{"compound": "BaZn₃Si", "space_group": "R3m", "method": "PBEsol", "remark": "without LO-TO splitting", "highest zone-center phonon frequency [cm⁻¹]": 268}
{"compound": "ZrTiW₄Mo₆", "space_group": "C2/m", "method": "HSE06", "remark": "without LO-TO splitting", "highest zone-center phonon frequency [cm⁻¹]": 296}
{"compound": "MgSc₂Pd₃", "space_group": "P4/mmm", "system": "+3.6% [110] uniaxial strain", "method": "r2SCAN", "remark": "without LO-TO splitting", "highest zone-center phonon frequency [cm⁻¹]": 285}
{"compound": "Ca₂InSbO₆", "space_group": "C2/m", "system": "-0.8% (100) biaxial strain", "method": "PBEsol", "remark": "without LO-TO splitting", "highest zone-center phonon frequency [cm⁻¹]": 729}
{"compound": "BaMg₃SnN₄", "space_group": "Cm", "method": "PET-OMat-S (machine-learned potential)", "remark": "without LO-TO splitting", "highest zone-center phonon frequency [cm⁻¹]": 646}
{"compound": "Ga₂AlN₃", "space_group": "I4̄m2", "system": "-1.6% [110] uniaxial strain", "method": "PBEsol", "remark": "without LO-TO splitting", "highest zone-center phonon frequency [cm⁻¹]": 740}
{"compound": "GdGa3O6", "space_group": "R3", "method": "PBEsol", "remark": "without LO-TO splitting", "highest zone-center phonon frequency [cm⁻¹]": 666}
{"compound": "CuSc₃P₂Te₂", "space_group": "P4̄m2", "method": "PET-OMat-S+D3(BJ) (machine-learned potential)", "remark": "doubtful: it relaxed to a cell whose proportions differ from the given one's by over 8%; without LO-TO splitting", "highest zone-center phonon frequency [cm⁻¹]": 394}